diffusion of the pair of substitutional P and a vacancy on Ti sites along the (113) twin boundary in C54 TiSi2, in the a<b<c setting / GGA-PBEsol (remark: not checked against measurements; a lower path may exist) / [1-10] migration barrier: 4.22 eV
TaB2 (tantalum diboride) (P6/mmm, #191), Ge diffusion via vacancies, Ta-site substitutional–vacancy pair, vacancy also on the Ta site / optB86b-vdW on r²SCAN geometries (remark: not checked against measurements; activation energies built on it missed their lab check) / migration barrier within the (001) plane: 4.56 eV / Em (3D), upper bound: 7.90 eV / highest saddle-point energy for solute jumps, relative to the most stable solute–vacancy pair: 0.91 eV